- Pb₄SnSe₂Te₃ (Imm2): r2SCAN meta-GGA electron band mass 0.15 mₑ